First-principles data

Ga4 S2 Se1 Te1 (P3m1) (+0.5% (0001) biaxial strain) was studied in rVV10, where its lattice parameter along the a axis equals 3.861 angstrom, its cell length c equals 15.85 angstrom, its density equals 4.461 g cm⁻³, its avg. NN distance rNN equals 2.483 angstrom, its shortest S–neighbor distance in the first coordination shell equals 2.436 angstrom and its maximum distance from S to its first-shell neighbors equals 2.440 angstrom.
O4 Sn2 V1 (P4₂/mbc) was studied in PBE+U, where its lattice parameter along the a axis equals 8.501 angstrom and its cell length c equals 6.078 angstrom.
Within DFT (PBEsol), brookite TiO2 (Pbca) is found to have a lattice parameter along the a axis of 5.128 angstrom, a lattice constant b of 9.173 angstrom, a cell length c of 5.443 angstrom, a density of 4.144 g cm⁻³, an avg. NN distance rNN of 1.879 angstrom and a shortest interatomic distance involving Ti of 1.861 angstrom. Experiment gives TiO2 (Pbca) a = 9.19 Å (oP24, on the paper's own axes) and a density of 4.123 g/cm³ (brookite, 298 K, X-ray cell volume).
Cr1 O5 Sr2 V1 (Ima2) was studied in PBE+U, where its lattice parameter along the a axis equals 15.92 angstrom, its lattice constant b equals 5.738 angstrom and its cell length c equals 5.582 angstrom.
Within DFT (PBEsol), ordered ZnS₀.₅Se₀.₅ (P3m1) is found to have a lattice parameter along the a axis of 3.879 angstrom, a cell length c of 6.376 angstrom, a density of 4.834 g cm⁻³ and an avg. NN distance rNN of 2.351 angstrom.
Ge2 S1 Se3 Sn2 (Pm) (-1.5% (001) biaxial strain) was studied in r2SCAN+rVV10, where its lattice parameter along the a axis equals 8.935 angstrom, its lattice constant b equals 3.857 angstrom, its cell length c equals 11.26 angstrom, its density equals 5.575 g cm⁻³, its avg. NN distance rNN equals 2.577 angstrom and its shortest Ge–neighbor distance in the first coordination shell equals 2.422 angstrom.
Ba2 Cr1 Cu1 F8 (Fmmm) (+1.5% (100) biaxial strain) was studied in DFT (PBE), where its lattice parameter along the a axis equals 8.765 angstrom, its lattice constant b equals 8.536 angstrom, its cell length c equals 11.36 angstrom, its density equals 4.239 g cm⁻³, its avg. NN distance rNN equals 2.080 angstrom and its shortest F–neighbor distance in the first coordination shell equals 1.938 angstrom.
Co12 P7 Tb2 (P-6) was studied in DFT (PBE), where its lattice parameter along the a axis equals 9.011 angstrom and its cell length c equals 3.589 angstrom.
Cd1 Ni1 O2 (R-3m) was studied in DFT (PBEsol), where its lattice parameter along the a axis equals 3.121 angstrom, its cell length c equals 15.41 angstrom, its density equals 7.782 g cm⁻³ and its avg. NN distance rNN equals 2.160 angstrom.
Bi2FeAlO6 (R3) (-0.5% uniaxial strain along [0001]) was studied in DFT (PBEsol) (remark: not the ground state), where its lattice parameter along the a axis equals 5.478 angstrom, its cell length c equals 13.49 angstrom, its density equals 8.480 g cm⁻³, its avg. NN distance rNN equals 1.997 angstrom, its shortest Al–neighbor distance in the first coordination shell equals 1.884 angstrom and its maximum distance from Al to its first-shell neighbors equals 1.970 angstrom.
Au2 Ni4 Si7 (C2/m) was studied in DFT (PBE), where its lattice parameter along the a axis equals 12.88 angstrom, its lattice constant b equals 3.782 angstrom, its cell length c equals 8.011 angstrom and its angle between the a and c axes of the conventional cell equals 110.0 deg.
Ge2 N2 O1 (Imm2) was studied in DFT (PBEsol), where its lattice parameter along the a axis equals 3.070 angstrom, its lattice constant b equals 9.232 angstrom, its cell length c equals 4.878 angstrom and its density equals 4.546 g cm⁻³.